DFT results

Crystal & Case & Functional & d$_{min}$(Al) at the lowest-energy domain-wall site [Å] & Al Bader charge at the energetically favored wall site [e] & Minimum Al bond length in the lower-energy domain [Å] & net Bader charge of Al in the lower-energy domain [e] \\
\hline
Al substituting for Hf paired with an O vacancy at the 180° domain wall on (100) in polar orthorhombic (Pca2₁) HfO$_2$ & with the tetragonal pattern reversed and the polar layers in register, charge +1, defect at (0, 0, 0) and (-0.25, -0.25, 0.25) of the non-polar parent's cell, 3-fold O site, one defect per 51 Å² of wall & r2SCAN+rVV10 & 1.87 & 2.59 & 1.83 & 2.58 \\